When K2HgSe (No. 225) is calculated with DFT (PBEsol) (remark: without LO-TO splitting), the ω_max(Γ) is 127 cm^-1.
We ran PET-OMAD-S (machine-learned potential) on Rb2ZnGeTe4 (I-42m) (remark: without LO-TO splitting) and found that its ω_max(Γ) is 227 cm^-1.
When InGa2Sb3 (No. 20) is calculated with PET-OMat-S (machine-learned potential) (remark: without LO-TO splitting), the ω_max(Γ) is 201 cm^-1.
We ran AM05 on MgRh2AgB (No. 123) (remark: without LO-TO splitting) and found that its ω_max(Γ) is 599 cm^-1.
We ran DFT (PBEsol) on BaZn3Ga (No. 107) (remark: without LO-TO splitting) and found that its ω_max(Γ) is 175 cm^-1.
When Hg2Be3S4Se (R3m) is calculated with r2SCAN meta-GGA (remark: without LO-TO splitting), the ω_max(Γ) is 625 cm^-1.
When SnSe (No. 186) is calculated with r2SCAN+rVV10 (remark: without LO-TO splitting), the ω_max(Γ) is 209 cm^-1.
When Mg2HgZn3O6 (No. 156) is calculated with DFT (PBEsol) (remark: without LO-TO splitting), the ω_max(Γ) is 612 cm^-1.